Computed values

crystal; space group; theory; remark; result
Ca(N3)2; Fddd; r2SCAN with independent particles and HSE06's gap, where absorption reaches 1 per μm; 0.54 eV above the gap; absorption onset (α = 1 μm⁻¹) 5.31 eV
MnNi3Ga; C2/c, No. 15; r²SCAN; -; "modulus of elasticity in shear 60 GPa; Young's modulus (Y) 163 GPa"